Crystal, Case, Functional, Remark, Result
amorphous In-Ga oxide (In:Ga = 1:2), "Ga atom (bonded to 4 O; 2.87 Å from the defect) at an O vacancy (charge +2; the missing O was bonded to 2 Ga; nearest metals Ga at 2.2 Å, Ga at 2.7 Å, Ga at 2.9 Å, In at 3.4 Å and In at 3.5 Å)", DFT-r2SCAN, "such values missed their lab check; a learned potential made the glass; the sign means little, as η is near 1", gallium-71 quadrupolar coupling C_Q 34.7 MHz; quadrupolar asymmetry parameter η_Q 0.94
amorphous Ga-Zn-O with Ga:Zn = 5:1, "Ga atom (bonded to 5 O; 3.70 Å from the defect) at interstitial H (charge +1; as a hydroxyl; nearest metals Ga at 2.4 Å, Ga at 2.5 Å, Ga at 2.7 Å, Ga at 3.1 Å and Ga at 3.4 Å)", LAK on r2SCAN geometries, such values missed their lab check; a learned potential made the glass; includes a lasting rearrangement of the glass, gallium-71 quadrupolar coupling C_Q -10.6 MHz